Within r2SCAN+rVV10, RbSiAsS4 [P21/m] is found to have a principal EFG component V$_{zz}$ at the Rb site of -2.70 ×10²¹ V/m², an EFG asymmetry (Rb) of 0.94, an absolute value of the nuclear quadrupole coupling constant of rubidium of 8.73 MHz, a Rb NQR frequency ν$_{NQR}$ (highest line) of 4.97 MHz, a principal EFG component V$_{zz}$ at the Si site of -3.25 ×10²¹ V/m² and an EFG asymmetry (Si) of 0.15.
Within r2SCAN meta-GGA, Pt$_{2}$AuIn [#47] is found to have a worst-axis resistivity scaling figure of merit ρ$_{0}$ × λ of 20.0 ×10⁻¹⁶ Ω m².
Ti$_{4}$Fe$_{7}$Ge$_{6}$ [#229] was studied in r2SCAN meta-GGA, where its absolute value of the nuclear quadrupole coupling constant of germanium equals 13.6 MHz and its Ge NQR frequency ν$_{NQR}$ (highest line) equals 2.13 MHz.
Within r2SCAN meta-GGA, LiSbAt$_{4}$ [#12] is found to have a r²SCAN energy gap without spin-orbit interaction of 1.11 eV.